crystal; system; theory; result
product adduct in the gas-phase ligand-exchange reaction of GaF3 with BH3 to give GaHF2 and BH2F; singlet state; ωB97X-D3(BJ); "B-F distance (bond that the reaction forms) 1.54 Å; B-F Mayer bond order (bond that the reaction forms) 0.64"
second transition state in the aqueous cleavage of the B-F bond of [B(OH)2F-F]⁻ by acid hydrolysis with H3O⁺; "3 further explicit waters, etchant at 1 mol/L, dissociative path; at this point: B-O forms"; B3LYP-D4/C-PCM; "B-F distance (bond to the leaving group) 4.840 Å; magnitude of the imaginary frequency 162 cm-1; B-O distance (forming bond) 2.094 Å; angle between the forming bond and the bond to the leaving group 61 degrees"
activated complex through which MoF6 and BH3 exchange ligands in the gas phase to form MoHF5 and BH2F; on the S = 0 spin surface; ωB97X-D3(BJ); "B-F distance (forming bond) 1.90 Å; B-F Mayer bond order (forming bond) 0.23"
gaseous BF3(NH3); name: amminetrifluoroboron; ωB97X-D3(BJ); "B-F distance (center to ligand) 1.375 Å; B-N distance 1.684 Å; F-B-F angle 114 degrees; F-B-N angle 104 degrees"
gaseous BF(NH2)2⁺; doublet, cation of: diaminofluoroborane; ωB97X-D3(BJ); "B-F distance 1.313 Å; B-N distance (center to ligand) 1.430 Å; F-B-N angle 122 degrees; N-B-N angle 116 degrees"
intermediate species in the vapor-phase ligand exchange of IrF6 with BH3 producing IrHF5 and BH2F; quartet, whose only reacting bonds are the old Ir-F and the new B-F; ωB97X-D3(BJ); "B-F distance (bond that the reaction forms) 1.56 Å; B-F Mayer bond order (bond that the reaction forms) 0.63"
intermediate species in the vapor-phase ligand exchange of MoF5 with BH3 producing MoHF4 and BH2F; doublet, with both the old and the new bonds; ωB97X-V; "B-F distance (bond that the reaction forms) 1.54 Å; B-F Mayer bond order (bond that the reaction forms) 0.62"
gaseous BF2I; name: difluoroiodoborane; ωB97X-D3(BJ); "B-F distance (center to ligand) 1.316 Å; B-I distance 2.116 Å; F-B-F angle 119 degrees; smallest F-B-I angle 120 degrees; largest F-B-I angle 121 degrees"